Calculated properties

| formula | symmetry | theory | remark | result |
|---|---|---|---|---|
| Bi2Zr4O11 | C2/c | DFT-r2SCAN | - | mh* along the heaviest direction 13.35 m0; splitting between the top two valence bands at the VBM 0.11 eV; minimum energy spacing between the highest and second-highest valence bands near the band edge 0.00 eV; magnitude of the exchange splitting of the valence band edge 0.00 eV |
| dipotassium tetrafluorozincate (K2ZnF4) | I4/mmm | r2SCAN+rVV10 | or more | mh* along the heaviest direction 50 m0 |
| ZnBe2Te3 | Cc | DFT-r2SCAN | - | mh* along the heaviest direction 0.59 m0; splitting between the top two valence bands at the VBM 0.01 eV; minimum energy spacing between the highest and second-highest valence bands near the band edge 0.00 eV; magnitude of the exchange splitting of the valence band edge 0.00 eV |
| ZnInGaO4 | R3m | DFT-r2SCAN | or more | mh* along the heaviest direction 50 m0 |
| RbHg(NO3)Cl2 | P6_3/mmc | r2SCAN+rVV10 | or more | mh* along the heaviest direction 50 m0 |
| Mg5SeS4 | R-3m | a calculation of effective masses (r2SCAN on HSE06's structure, without spin-orbit coupling) | or more | mh* along the heaviest direction 50 m0 |
| Mg7SiN6 | Ibam | DFT-r2SCAN | - | mh* along the heaviest direction 2.39 m0; splitting between the top two valence bands at the VBM 0.37 eV; minimum energy spacing between the highest and second-highest valence bands near the band edge 0.17 eV; magnitude of the exchange splitting of the valence band edge 0.00 eV |
| Ca3Al2O6 | I4/mmm | r2SCAN+rVV10 | or more | mh* along the heaviest direction 50 m0 |
| SrBiO2Cl | Cmcm | r2SCAN+rVV10 | or more | mh* along the heaviest direction 50 m0 |
| Cd3Zn8SnTe12 | P1 | DFT-r2SCAN | - | mh* along the heaviest direction 28.99 m0; splitting between the top two valence bands at the VBM 1.24 eV; minimum energy spacing between the highest and second-highest valence bands near the band edge 0.79 eV; magnitude of the exchange splitting of the valence band edge 0.00 eV |
| Mg8Ge8As12P3N | C2 | DFT-r2SCAN | - | mh* along the heaviest direction 1.21 m0; splitting between the top two valence bands at the VBM 0.18 eV; minimum energy spacing between the highest and second-highest valence bands near the band edge 0.10 eV; magnitude of the exchange splitting of the valence band edge 0.00 eV |
| Cu2MgSiS4 | Pmn2_1 | DFT-r2SCAN | - | mh* along the heaviest direction 3.99 m0; splitting between the top two valence bands at the VBM 0.14 eV; minimum energy spacing between the highest and second-highest valence bands near the band edge 0.10 eV; magnitude of the exchange splitting of the valence band edge 0.00 eV |
| Ra3GeO5 | I4/mcm | DFT-r2SCAN | or more | mh* along the heaviest direction 50 m0 |
| Sr16Co7InNb8O48 | Fm-3m | r2SCAN+U | - | mh* along the heaviest direction 6.52 m0; splitting between the top two valence bands at the VBM 0.00 eV; minimum energy spacing between the highest and second-highest valence bands near the band edge 0.00 eV; magnitude of the exchange splitting of the valence band edge 0.00 eV |
| MgGa2SiN4 | I-42m | r2SCAN+rVV10 | - | mh* along the heaviest direction 1.62 m0; splitting between the top two valence bands at the VBM 0.67 eV; minimum energy spacing between the highest and second-highest valence bands near the band edge 0.49 eV; magnitude of the exchange splitting of the valence band edge 0.00 eV |
| Ba2(O2)F2 | C2/m | r2SCAN+rVV10 | or more | mh* along the heaviest direction 50 m0 |
| Ba2Bi2O5 | P2_1/c | DFT-r2SCAN | - | mh* along the heaviest direction 2.18 m0; splitting between the top two valence bands at the VBM 0.15 eV; minimum energy spacing between the highest and second-highest valence bands near the band edge 0.03 eV; magnitude of the exchange splitting of the valence band edge 0.00 eV |
| Zn3BeSe4 | I-42m | DFT-r2SCAN | - | mh* along the heaviest direction 0.65 m0; splitting between the top two valence bands at the VBM 0.00 eV; minimum energy spacing between the highest and second-highest valence bands near the band edge 0.00 eV; magnitude of the exchange splitting of the valence band edge 0.00 eV |
| CdAlAsSe | Pca2_1 | DFT-r2SCAN | - | mh* along the heaviest direction 1.40 m0; splitting between the top two valence bands at the VBM 0.05 eV; minimum energy spacing between the highest and second-highest valence bands near the band edge 0.01 eV; magnitude of the exchange splitting of the valence band edge 0.00 eV |
| BiCu16In8Al7Se16S16 | P1 | DFT-r2SCAN | - | mh* along the heaviest direction 3.55 m0; splitting between the top two valence bands at the VBM 0.22 eV; minimum energy spacing between the highest and second-highest valence bands near the band edge 0.00 eV; magnitude of the exchange splitting of the valence band edge 0.00 eV |
| diindium trisulfide (In2S3) | I4_1/amd | DFT-r2SCAN | or more | mh* along the heaviest direction 50 m0 |